{"formula": "CaAu2Cd", "sg": "Fm-3m", "xc": "DFT-PBEsol", "bulk modulus [GPa]": 78}
{"formula": "Zr2FeBiTe2", "sg": "P-4m2, no. 115", "case": "+3% biaxial (001) strain at constant perpendicular cell length", "xc": "DFT-PBEsol", "net magnetic moment [μB per atom]": 0.35}
{"formula": "ZrGeSi", "sg": "C2/c, no. 15", "xc": "WC", "volume [Å³ per atom]": 17.1}
{"formula": "MgNiO2", "sg": "R-3m", "xc": "rigid-ion Morse (force field)", "remark": "without LO-TO splitting", "highest zone-center phonon frequency [cm⁻¹]": 706}